First-principles data

We ran r2SCAN-D4//rev-vdW-DF2 on solid Zn4(C4H10NO)3(OMe)(Me)4 (C4H10NO has SMILES CCN([O-])CC) (molecular crystal, space group R3, 1 formula unit per primitive cell) (remark: the same calculation in rev-vdW-DF2 missed its lab check on differences between like compounds; melting and decomposition are ignored; this method overstates metal-organics' vapor pressures, on average over tenfold) and found that its base-10 logarithm of the vapor pressure in Pa at 25 °C is -3.9, its base-10 logarithm of the vapor pressure in Pa at 150 °C is 2.5, its base-10 logarithm of the vapor pressure in Pa at 200 °C is 4.1, its base-10 logarithm of the vapor pressure in Pa at 250 °C is 5.4 and its sublimation temperature at 1 Torr vapor pressure is 412 K. When solid W(acac)(OMe)3O (molecular crystal, space group P21/c, 4 formula units per primitive cell) is calculated with r2SCAN+rVV10//rev-vdW-DF2 (remark: the same calculation in rev-vdW-DF2 missed its lab check on differences between like compounds; melting and decomposition are ignored), the base-10 logarithm of the vapor pressure in Pa at 25 °C is -4.9, the base-10 logarithm of the vapor pressure in Pa at 75 °C is -1.7, the base-10 logarithm of the vapor pressure in Pa at 125 °C is 0.7, the base-10 logarithm of the vapor pressure in Pa at 175 °C is 2.6 and the sublimation temperature at 1 Torr vapor pressure is 434 K. When solid V(NMe2)4 (molecular crystal, space group P-1, 4 formula units per primitive cell) is calculated with PBE0-D4//rev-vdW-DF2 (remark: the same calculation in rev-vdW-DF2 missed its lab check on differences between like compounds; melting and decomposition are ignored; this method overstates metal-organics' vapor pressures, on average over tenfold), the base-10 logarithm of the vapor pressure in Pa at 0 °C is 3.0, the base-10 logarithm of the vapor pressure in Pa at 25 °C is 4.1, the base-10 logarithm of the vapor pressure in Pa at 50 °C is 5.1, the base-10 logarithm of the vapor pressure in Pa at 100 °C is 6.6 and the sublimation temperature at 1 Torr vapor pressure is 256 K. We ran r2SCAN+rVV10//rev-vdW-DF2 on solid SbI3 (molecular crystal, space group R-3, 2 formula units per primitive cell) (remark: the same calculation in rev-vdW-DF2 missed its lab check on differences between like compounds; melting and decomposition are ignored; the crystal's bond lengths may be wrong, to judge by measurements; the molecule's bonding changes as it leaves the crystal) and found that its base-10 logarithm of the vapor pressure in Pa at 25 °C is -3.6, its base-10 logarithm of the vapor pressure in Pa at 200 °C is 3.1, its base-10 logarithm of the vapor pressure in Pa at 250 °C is 4.2, its base-10 logarithm of the vapor pressure in Pa at 300 °C is 5.0 and its sublimation temperature at 1 Torr vapor pressure is 436 K. When solid C8H12O8Si (SMILES CC(=O)O[Si](OC(C)=O)(OC(C)=O)OC(C)=O) (molecular crystal, space group P-421c, 2 formula units per primitive cell) is calculated with r2SCAN+rVV10//rev-vdW-DF2 (remark: the same calculation in rev-vdW-DF2 missed its lab check on differences between like compounds; melting and decomposition are ignored), the base-10 logarithm of the vapor pressure in Pa at 25 °C is -4.4, the base-10 logarithm of the vapor pressure in Pa at 75 °C is -1.1, the base-10 logarithm of the vapor pressure in Pa at 125 °C is 1.3, the base-10 logarithm of the vapor pressure in Pa at 175 °C is 3.3 and the sublimation temperature at 1 Torr vapor pressure is 417 K. When solid Ga3(NMe2)3H6 (molecular crystal, space group P21/c, 4 formula units per primitive cell) is calculated with rev-vdW-DF2 (remark: this method missed its lab check on differences between like compounds; melting and decomposition are ignored; this method overstates metal-organics' vapor pressures, on average over tenfold; this functional's sublimation energies depend on the pseudopotentials), the base-10 logarithm of the vapor pressure in Pa at 25 °C is -0.5, the base-10 logarithm of the vapor pressure in Pa at 75 °C is 1.7, the base-10 logarithm of the vapor pressure in Pa at 125 °C is 3.3 and the sublimation temperature at 1 Torr vapor pressure is 360 K. We ran rev-vdW-DF2 on Hf(NO₃)₄ in solid form (molecular crystal, space group P21/c, 4 formula units per primitive cell, hypothetical packing copied from the Ti analogue) (remark: this method missed its lab check on differences between like compounds; melting and decomposition are ignored; this functional's sublimation energies depend on the pseudopotentials) and found that its base-10 logarithm of the vapor pressure in Pa at -25 °C is -0.4, its base-10 logarithm of the vapor pressure in Pa at 25 °C is 2.4, its base-10 logarithm of the vapor pressure in Pa at 75 °C is 4.3 and its sublimation temperature at 1 Torr vapor pressure is 293 K. We ran PBE0-D4//rev-vdW-DF2 on solid C3H9B3Cl3N3 (SMILES CN1B(Cl)N(C)B(Cl)N(C)B1Cl) (molecular crystal, space group P-1, 4 formula units per primitive cell) (remark: the same calculation in rev-vdW-DF2 missed its lab check on differences between like compounds; melting and decomposition are ignored) and found that its base-10 logarithm of the vapor pressure in Pa at 25 °C is 0.9, its base-10 logarithm of the vapor pressure in Pa at 50 °C is 2.1, its base-10 logarithm of the vapor pressure in Pa at 100 °C is 3.8, its base-10 logarithm of the vapor pressure in Pa at 150 °C is 5.2 and its sublimation temperature at 1 Torr vapor pressure is 325 K. We ran rev-vdW-DF2 on Ru(C₅H₅)(CO)₂I in solid form (molecular crystal, space group P21/c, 4 formula units per primitive cell, an ordered model of a disordered crystal) (remark: this method missed its lab check on differences between like compounds; melting and decomposition are ignored; this method overstates metal-organics' vapor pressures, on average over tenfold; this functional's sublimation energies depend on the pseudopotentials) and found that its base-10 logarithm of the vapor pressure in Pa at 25 °C is -1.3, its base-10 logarithm of the vapor pressure in Pa at 50 °C is 0.0, its base-10 logarithm of the vapor pressure in Pa at 100 °C is 2.1, its base-10 logarithm of the vapor pressure in Pa at 150 °C is 3.6 and its sublimation temperature at 1 Torr vapor pressure is 375 K. We ran r2SCAN+rVV10//rev-vdW-DF2 on solid Ga(py)I3 (molecular crystal, space group P-1, 2 formula units per primitive cell) (remark: the same calculation in rev-vdW-DF2 missed its lab check on differences between like compounds; melting and decomposition are ignored; a very soft mode may overstate the entropy and pressure) and found that its base-10 logarithm of the vapor pressure in Pa at 25 °C is -4.1, its base-10 logarithm of the vapor pressure in Pa at 125 °C is 0.9, its base-10 logarithm of the vapor pressure in Pa at 175 °C is 2.5, its base-10 logarithm of the vapor pressure in Pa at 225 °C is 3.8 and its sublimation temperature at 1 Torr vapor pressure is 436 K. We ran r2SCAN+rVV10//rev-vdW-DF2 on solid Cu(C9H15N2)2 (C9H15N2 has SMILES CCN=C(C)C=C1CCC[N-]1) (molecular crystal, space group C2/c, 2 formula units per primitive cell) (remark: the same calculation in rev-vdW-DF2 missed its lab check on differences between like compounds; melting and decomposition are ignored) and found that its base-10 logarithm of the vapor pressure in Pa at 25 °C is -5.9, its base-10 logarithm of the vapor pressure in Pa at 125 °C is 0.2, its base-10 logarithm of the vapor pressure in Pa at 175 °C is 2.2, its base-10 logarithm of the vapor pressure in Pa at 225 °C is 3.8 and its sublimation temperature at 1 Torr vapor pressure is 446 K. When GeI₄ in solid form (molecular crystal, space group Pa-3, 8 formula units per primitive cell, hypothetical packing copied from the Si analogue) is calculated with r2SCAN-D4//rev-vdW-DF2 (remark: the same calculation in rev-vdW-DF2 missed its lab check on differences between like compounds; melting and decomposition are ignored; the crystal's vibrations may need more k-points), the base-10 logarithm of the vapor pressure in Pa at 25 °C is 2.4, the base-10 logarithm of the vapor pressure in Pa at 75 °C is 3.9, the base-10 logarithm of the vapor pressure in Pa at 125 °C is 5.1, the base-10 logarithm of the vapor pressure in Pa at 175 °C is 6.0 and the sublimation temperature at 1 Torr vapor pressure is 292 K.